First-principles data

The (010) facet of Cd₂HgS₅Zn₂ (Cm) (6.0 Å film) was studied in r2SCAN+D3(BJ)-ATM, where its ionization potential equals 6.04 eV.

The (110) surface of Cs2SrZn2Se4 (C2/m) (12.2 Å film) was studied in HSE12s, where its ionization potential equals 5.51 eV.

A sheet of S₁₀Sn₄Zr (C2/m) (2 layers) was studied in HISS, where its ionization potential equals 7.71 eV.

Within GGA-PBEsol, the (010) facet of Au₂I₄RbTl (I222) (12.8 Å film) is found to have an ionization potential of 5.66 eV.

Within r2SCAN+D4, the (11-20) facet of BiCuS₂ (R-3m) (8.3 Å film) is found to have an ionization potential of 5.18 eV.

Within SCAN+rVV10, a sheet of Sc2Se3 (P-3m1) (3 layers) is found to have an ionization potential of 6.64 eV.

The (100) facet of ordered In₀.₂Al₀.₈Sb (I-4m2) (4.4 Å film) was studied in r²SCAN, where its ionization potential equals 5.18 eV.

The (110) facet of PbSe₂Sr (P4/mmm) (15.4 Å film) was studied in r2SCAN+SOC, where its ionization potential equals 4.37 eV.